At the DD-r2SCAN level, a Ca atom occupying an Al lattice site paired with the H interstitial in wurtzite AlN [P6$_{3}$mc, No. 186] (spin state with total moment 1 μB for defect charge +1 and 0 μB for defect charge 0) (remark: such values missed their lab check) shows a reorganization energy in charge state +1, from the optimized geometry of charge state 0 of 0.84 eV, an electron–phonon coupling strength (Huang–Rhys factor) in charge state +1, from the geometry of charge state 0 of 15, an effective phonon energy at charge +1, +1/0 configuration coordinate of 50 meV, a reorganization energy in charge state 0, from the optimized geometry of charge state +1 of 0.91 eV, an electron–phonon coupling strength (Huang–Rhys factor) in charge state 0, from the geometry of charge state +1 of 15 and an effective phonon energy at charge 0, +1/0 configuration coordinate of 53 meV.
According to r²SCAN, an O atom (bonded to 1 In and 3 Zn; 3.57 Å from the defect) at interstitial H (charge -1; as a hydroxyl; nearest metals Zn at 2.5 Å, In at 2.6 Å, In at 2.8 Å, Zn at 2.8 Å and In at 3.5 Å) in amorphous indium zinc oxide with an atomic In:Zn ratio of 1:1 (remark: not checked against measurements; a learned potential made the glass; it may ionize in a larger cell; metals trap two of the electrons, and in HSE06 such forms are almost never as stable as charge +1; includes a lasting rearrangement of the glass; without the cell's charged background, about 0.2 eV higher per unit of positive charge; with the core hole its sign may differ) has an initial-state oxygen 1s core-electron binding energy minus its mean value in the film without defects of -0.15 eV and a defect-induced initial-state shift in the O 1s binding energy of the same atom of 0.21 eV.
According to r²SCAN, a Zn atom (neighbours O at 1.91, 1.92, 1.93 and 2.16 Å; nearest metal Zn at 2.71 Å; 2.91 Å from the defect) at an O vacancy (charge +2; the missing O was bonded to 3 In and 1 Zn; nearest metals In at 2.3 Å, In at 2.5 Å, In at 2.6 Å, In at 2.8 Å and Zn at 2.9 Å) in amorphous indium zinc oxide with an atomic In:Zn ratio of 2:1 (remark: not checked against measurements; a learned potential made the glass; includes a lasting rearrangement of the glass; without the cell's charged background, about 0.2 eV higher per unit of positive charge; with the core hole its sign may differ) has an initial-state zinc 1s core-electron binding energy minus its mean value in the film without defects of 0.18 eV and a defect-induced initial-state shift in the Zn 1s binding energy of the same atom of -0.44 eV.
At the r2SCAN on HSE06 geometries level, a Zr atom occupying a Hf lattice site paired with a vacant O site in m-HfO$_{2}$ (charge -1, spin 1/2, on the O site with 4 Hf at a mean 2.20 Å, about C1 symmetry, nucleus: Hf with 6 O at 2.08 to 2.21 Å, 3.27 Å from the atom with the most spin) shows a Voronoi atomic spin population ρ of 0.125 electrons.
According to ωB97M-V//ωB97X-D3(BJ), the gas-phase dissociation CoCp(NMe3)⁻ (in loosely held pieces) → Co(NMe3) + Cp⁻ (remark: not checked against measurements; the ion is at best metastable; a dipole-bound anion wouldn't show in this basis) has a dissociation energy (T = 0 K) of 1.11 eV.
At the r²SCAN level, an O atom (bonded to 3 Ga; 2.82 Å from the defect) at an O vacancy (charge +2; the missing O was bonded to 4 Ga; nearest metals Ga at 2.1 Å, Ga at 2.2 Å, Ga at 2.3 Å, Ga at 2.5 Å and Ga at 3.4 Å) in amorphous-phase Ga$_{2}$O$_{3}$ (remark: not checked against measurements; a learned potential made the glass; without the cell's charged background, about 0.2 eV higher per unit of positive charge; with the core hole its sign may differ) shows an initial-state oxygen 1s core-electron binding energy minus its mean value in the film without defects of 0.37 eV and a defect-induced initial-state shift in the O 1s binding energy of the same atom of 0.33 eV.
At the ωB97M-V//ωB97X-D3(BJ) level, the homogeneous gas reaction SiF$_{4}$ + GeH$_{2}$ → GeH$_{2}$FSiF$_{3}$ (bond insertion) shows an enthalpy change of the reaction at 298 K of -56.4 kJ/mol, a reaction Gibbs energy Δ$_{r}$G at 100 °C and 1 bar of -8.5 kJ/mol, a reaction Gibbs energy Δ$_{r}$G at 200 °C and 1 bar of 4.9 kJ/mol, a reaction Gibbs energy Δ$_{r}$G at 300 °C and 1 bar of 18.2 kJ/mol and a reaction Gibbs energy Δ$_{r}$G at 400 °C and 1 bar of 31.4 kJ/mol.
At the r²SCAN level, SiC (polytype 4H, P63mc) with 7.6×10²⁰ cm⁻³ of Pb impurities at 1.56% occupancy of the Si sublattice (neutral dopant in a periodic supercell, hexagonal site with 4 C neighbors, undoped r2SCAN lattice parameters, 3m site symmetry, without SOC) (remark: not checked against measurements; another form is close in energy, and other methods may prefer it) shows a dopant-induced VB edge shift (host-core reference) of 0.028 eV, a spectral weight P$_{Km}$(k) of the valence band edge state of 90 %, a Pb character of the VBM of 2.7 %, a host-core-aligned shift of the conduction band minimum (CBM) with doping of 0.015 eV, an unfolded spectral weight of the conduction band minimum of 92 % and a projection of the CBM state onto Pb of 1.0 %.
According to r²SCAN, Fe replacing Hf at the metal-centered coherent twin boundary (cations on the twin plane), (111), in cubic HfN [Fm-3m, No. 225] has a m_Fe at the fault-plane nearest site of 3.11 μB and a magnetic moment of Fe far from the fault of 3.03 μB.
At the r2SCAN ΔSCF on r2SCAN+rVV10 geometries level, a Ti atom (in C9H17N2O3Ti; bonded to 2 N and C, and to O of the surface) of the adsorbed product of the step O-Ti(C5H5)(NMe2)2* + O3 → O-Ti(NMe2)2(C5H5O3)* (earlier: TiCp(NMe2)3 binds at O-H and loses NMe2 as HNMe2) on low-cristobalite SiO$_{2}$ (101) facet terminated by single silanols at 4.9/nm² (areal coverage of 0.61 per square nanometer) (remark: its lab check passed, but had no case like this; its calibration, in a metal, may not carry over; the product may have lower forms; less sure for a transition metal in a compound) shows a Ti 2p3/2 binding energy (referenced to the vacuum level of the adsorbate-free surface, calibrated to one measured line) of 461.96 eV.
At the r2SCAN+rVV10 level, lone sodium atom on a free-standing one-layer 1H-MoS$_{2}$ membrane with one vacant S column (two S atoms missing) (adsorbed state, relaxed) shows a nearest-neighbour Na–S distance of 3.17 Å.
According to r²SCAN, the recoil ejection of H from the surface of 4H-SiC(0001):H, one H per outermost Si atom (H knocked outward at 0° to the surface normal, no atom higher, 1 H-Si bond to the substrate, 0.98 nm² supercell at 0 K) (remark: Bader's method divides the host's own bonds unreliably) has a mean Bader charge ⟨q_Si⟩ of its bonding partners before the recoil of 2.69 e.
According to rev-vdW-DF2//r2SCAN+rVV10, a neutral S atom on Si's site in biaxially strained (−1.5%) clean Si(001)-(2×1) (2.29 nm² supercell) (remark: r2SCAN+rVV10 missed its lab check; its electronic state is in doubt; may include the trapping of the dopant's carrier) has an E$_{seg}$(9→1), top layer, negative = favourable of -2.91 eV, a second-layer (first subsurface layer) segregation energy, referenced to the ninth layer, negative if favourable of -1.06 eV, an E(layer 3, between dimer rows) − E(layer 9) of -0.13 eV, a ΔE(9→3) under a dimer row, negative when favorable of -0.99 eV, a fourth-layer segregation energy between the dimer rows, referenced to the ninth layer, negative if favourable of -0.22 eV and a sixth-layer segregation energy, referenced to the ninth layer, negative if favourable of -0.06 eV.
According to optB88-vdW//rev-vdW-DF2, the TiSi$_{2}$(111) surface reaction SiH$_{3}$CH$_{3}$* → SiH$_{2}$CH$_{3}$* + H* (C54 structure, Si-terminated slab, 8.8 at./nm² of preadsorbed Br) (supercell area of 1.36 nm²) (remark: the same calculation in rev-vdW-DF2 missed its lab check on clean surfaces' barriers; the layer has a lower arrangement that the search missed; the surface itself rearranges; the search may have missed a lower arrangement of the layer; may include a further rebuilding of the surface; the layer is metastable; it binds differently on the clean surface; the clean surface's value is doubtful) has a ΔE$_{TS}$ relative to the clean surface (gas-phase reference for both) of 1.04 eV.
At the r²SCAN level, a pair of substitutional Si and Cl atoms on the Mo sublattice of cubic Mo [Im-3m, No. 229] (108 sites, pair separation 4.79 Å, site-to-site distance 4.46 Å, zero shared host neighbours) shows a shortest Cl-Mo interatomic distance of 2.50 Å and a displacement of Cl from the ideal lattice site of 0.42 Å.
At the HSE level, Sb on Si's site next to interstitial C in diamond cubic Si [Fd-3m] (net spin 0 μB at charge +1 and 1 μB at charge 0) shows a (+/0) donor level above the valence band of 0.67 eV and a (+/0) donor level below the conduction band of 0.48 eV.
According to ωB97M-V//ωB97X-D3(BJ), gaseous [MgF2]2 (name: magnesium difluoride dimer) (remark: not checked against measurements; unsure, as CCSD(T) disagrees) has an adiabatic ionization energy of 11.94 eV.
According to r²SCAN, a Ga vacancy near the interface of HfO2 on GaAs(110) (7.1 Å into the GaAs from interface 2, the lower (110) face of GaAs against HfO2, at a site bonded to 4 As) (remark: one site in one model; shallow levels aren't counted; the defect moves or rebonds away from this site) has a stable defect charge at E$_{F}$ − E$_{V}$ = 0, with E$_{V}$ that of GaAs of 1 e and a q(E$_{F}$ = E$_{CBM}$), GaAs of -3 e.
According to GGA-PBEsol, antipolar orthorhombic (Pbca) Hf0.75Zr0.25O2 with Ga on 6.25% of the cation sites and compensating vacancies on 1.56% of the O sites (stress-free, one quasi-random Hf23Zr7Ga2O63 cell) (remark: not checked against measurements) has a pseudocubic short-axis length of 4.990 Å, an intermediate pseudo-cubic cell parameter of 5.052 Å and a longest pseudocubic lattice constant of 5.206 Å.
According to r2SCAN+rVV10, a vacuum-separated Hf$_{0.5}$Zr$_{0.5}$O$_{2}$ (001) slab containing 6 cation planes and constructed from the non-centrosymmetric orthorhombic structure (space group Pca2_1) (each surface takes up 4 H$_{2}$O per 26 Å² cell, polar direction c, Hf and Zr ordered in alternate layers, face polarities refer to the film as cut) (remark: not checked against measurements; the film left that phase as it relaxed, and what it became depends on the search) has an unsigned excess shear stress τ per film face along the cell's 5.04 Å side of 0.20 N/m.
At the PBEsol ΔSCF on r2SCAN+rVV10 geometries level, an F atom (in F3S; bonded to S; F-S 1.67 Å) of reacted SF6 (split into F3S (on N), F (on N) and 2 × F (on Ga)) on clean (10-10)-oriented GaN surface (areal coverage of 1.01 per square nanometer) (remark: not checked against measurements; other products may be lower) shows a F 1s core-electron binding energy shift (ΔCEBE) relative to F bound to S in an isolated SF$_{6}$ molecule of -4.97 eV.
At the r2SCAN+rVV10 level, the ligand transfer O* + MoF6 → O-MoF5* + F*, which hands F to a top Y atom (originally bonded to 5 O) on bare bixbyite Y$_{2}$O$_{3}$(111) surface (1.94 nm² supercell) (remark: its electronic state is in doubt) shows a zero-point energy correction to the reaction energy, from separated reactants to product of 0.03 eV.
At the ωB97M-V/SMD//B3LYP-D4 level, the H$_{3}$O⁺-promoted hydrolysis of the Si–N bond of the Si3N4 model cluster SiF$_{3}$-NHSiH$_{3}$ in water (associative attack at 1 molar etchant, with 2 more water molecules included explicitly) (remark: this method missed its lab check; ωB97M-V's Si-N barriers are far below those from measured etch rates) shows an effective activation Gibbs energy at 25 °C (maximum rise above the lowest preceding minimum, reactants included) of 53.5 kJ/mol, a log10 of the reaction rate per bond in 1/s from the Eyring equation at 25 °C with 1 M etchant of 3.4 and a log k$_{2}$ (Eyring, per bond, k$_{2}$ in M⁻¹ s⁻¹, 25 °C, infinite dilution) of 3.4.
According to r²SCAN, Hf$_{0.5}$Zr$_{0.5}$O$_{2}$:Be (Pca2₁, 3.12% cation-site substitution, 1.56% of O sites vacant for charge balance) (coherent with the (111) plane of the polar phase at 0% biaxial strain, in its own most stable orientation, one SQS supercell (Zr$_{16}$Hf$_{15}$BeO$_{63}$)) (remark: not checked against measurements) has a relative energy (polar Pca2_1 film = 0) of 0.0 meV per formula unit.